Calculated properties

| Crystal | Space group | Case | Functional | Remark | Result |
|---|---|---|---|---|---|
| the gas-phase dissociation COS⁺ → CS + O⁺ | - | - | ωB97M-V//ωB97X-D3(BJ) | not checked against measurements; unsure, as CCSD(T) disagrees | D(0 K) 9.69 eV |
| amorphous HfO2 with 6.7 OH per nm², after replacing 1.7 OH per nm² by Br | - | 1.20 nm² cell | r2SCAN+rVV10 | a rebuilt layer, which a real surface needn't reach; one patch of a glass that a learned potential made | E_VBM − E_vac of the slab -6.59 eV; lowest empty electronic level of the slab, measured from vacuum -2.50 eV |
| Ru | Fm-3m, No. 225 | B interstitial at the (111) intrinsic stacking fault | r2SCAN (VASP) | not checked against measurements | ΔE_seg, most favourable site in the fault, negative values favouring segregation 0.931 eV; segregation energy at the lowest-energy site near the fault (negative = bound) 0.082 eV |
| MoO₂(HBr)(NH₂) adsorbed on the Mo/N-terminated (001) surface of β-Mo₂N | - | - | rev-vdW-DF2 | some starts fell apart, so it may be short-lived | nitrogen–hydrogen bond length in the adsorbate 1.02 Å; max. Mo-O bond length (adsorbate) 1.87 Å |
| P21/c Hf₀.₅Zr₀.₅O₂ with 6.25% of the cations replaced by La, charge-balanced by O vacancies at 1.56% site concentration | - | stress-free, one quasi-random Hf15Zr15La2O63 cell | LDA | not checked against measurements | minimum pseudocubic lattice parameter 5.086 Å; intermediate axis length of the pseudocubic unit cell 5.202 Å; longest pseudocubic lattice constant 5.233 Å |
| beta-Si3N4 | P63/m | Si on N's site next to a vacancy of N, charge -1, spin 1/2, on the N site with 3 Si at a mean 1.74 Å and the N site with 3 Si at a mean 1.74 Å, about C1 symmetry, nucleus: N with 3 Si at 1.71 to 1.76 Å, 1.76 Å from the atom with the most spin | r2SCAN on HSE06 geometries | this charge is never the stable one; in a test radical the isotropic part was over 25% off the all-electron value | isotropic part of the nitrogen-14 hyperfine tensor 7.00 MHz; ¹⁴N dipolar HFCC A_dip (A∥ = A_iso + 2A_dip) 1.22 MHz |
| hydroxylated ZrO₂(-111) in the monoclinic phase, with 4.5 bridging OH/nm² | - | reaction MoCl5 → MoCl4* + Cl* at a full inhibitor layer of acetylacetone (enol) (bound by Hacac + OH* → C5H7O2* + H2O; 3.0 per nm²), less one molecule per cell,, 1.33 nm² cell, gas at 10 Pa | transition-state theory on rev-vdW-DF2//r2SCAN+rVV10 | not checked against measurements; an unconfirmed saddle; the reference layer relaxed to a lower form; with estimated vibrations | decadic logarithm of the reverse reaction rate constant, k in s⁻¹, at 400 °C 10.2; log10 of the forward turnover frequency in s⁻¹ at 400 °C, neglecting the reverse reaction 4.1 |
| gas-phase dissociative electron attachment e⁻ + WCp2 → WCp + Cp⁻ | - | - | B2GP-PLYP-D3(BJ)//ωB97X-D3(BJ) | not checked against measurements; a ground state's spin is unsure; a structure keeps a stray imaginary mode | minimum energy thermochemically required for the reaction at 0 K 4.27 eV |
| bare non-crystalline InGaZnO₄ | - | Ti atom (bonded to 4 N, and to O of the surface) of intact adsorbed Ti(NMe2)4, coverage 0.86 per nm² | r2SCAN on r2SCAN+rVV10 geometries | one small patch, and a learned potential made the glass; at best metastable, as a reacted form is lower | Ti Bader charge (ground state) 2.08 e; Bader atomic charge q(Ti) in the core-hole final state, hole charge counted 1.80 e; adsorbate Bader electron gain in the core-hole state (overstates charge transfer) 0.29 |
| diamond cubic Si | - | oxygen-vacancy pair (Oᵢ–v_{Si}), charge -1, spin 1/2, about C2v symmetry | HSE06 | - | total oxygen spin population 0.03 electrons; total silicon spin population 0.97 electrons |
| SiH₃Cl(ads) → SiH₂Cl(ads) + H(ads) on the Cu(111) surface | - | - | rev-vdW-DF2 | not checked against measurements | reaction energy with each species adsorbed separately -0.43 eV |
| β-MoSi₂ | P6₂22, No. 180 | bismuth-for-silicon substitution (BiSi), with the pure elements as reservoirs | HSE06 | an unsure finite-size correction; not checked against measurements | formation energy with the Fermi level at midgap 4.70 eV; ground-state defect charge for EF − EV = Eg/2 1 e; formation energy in the +1 charge state with the Fermi level at the valence band maximum 4.43 eV; formation energy in the 0 charge state with the Fermi level at the valence band maximum 4.93 eV |
| free-standing Hf₀.₅Zr₀.₅O₂ slab (parent phase: monoclinic P21/c, orientation: (001), cation layers: 2) | - | Hf and Zr in alternate planes, with 2 × (O replaced by 2 F) on each face per 27 Å² cell | HSE06 on r2SCAN+rVV10 geometries | not checked against measurements; the k-mesh can miss a band edge | E_vac − E_VBM at the surface with the higher E_vac 10.91 eV; ionisation potential referenced to the lower of the two faces' vacuum levels 10.81 eV; higher-vacuum-level-side electron affinity 4.49 eV; electron affinity χ at the face with the lower vacuum level 4.40 eV; calculated VBM–CBM gap (counting any surface states) 6.4 eV |
| peroxide defect formed by hole self-trapping (charge state +2) in amorphous In-Ga-Zn-O (In:Ga:Zn = 2:1:3) | - | on atoms within a few Å of an O site at the top of the valence band, originally bonded to Zn at 1.93 Å, Zn at 1.95 Å, Zn at 2.00 Å, In at 2.52 Å | r2SCAN | a learned potential made the glass; not checked against measurements, and a related check on crystals missed; one site in one model; the holes would rather be in the valence band | (2+/0) level's depth below the conduction band minimum 1.25 eV; (2+/0) level relative to the valence band maximum -0.21 eV |
| MoP | P-6m2 | free-standing 0.96 nm diameter [0001] nanowire, 16 atoms per repeat, as Mo8P8, 300 K, current along the wire | r2SCAN | not checked against measurements; magnetic here, unlike the bulk, perhaps spuriously; functionals differ widely on its moments | ballistic conductance for a Fermi level shift of -0.2 eV 5.51 G₀; ballistic conductance for a Fermi level shift of -0.1 eV 4.56 G₀; ballistic conductance for a Fermi level shift of +0.1 eV 4.19 G₀; ballistic conductance for a Fermi level shift of +0.2 eV 4.71 G₀ |
| non-polar orthorhombic (Pbcn) HfO2 with Y on 3.12% of the cation sites, Sc on 3.12% of the cation sites and compensating vacancies on 1.56% of the O sites | - | stress-free, one quasi-random Hf30YScO63 cell | r2SCAN | not checked against measurements | minimum pseudocubic lattice parameter 4.930 Å; intermediate axis length of the pseudocubic unit cell 5.231 Å; longest pseudocubic lattice constant 5.719 Å |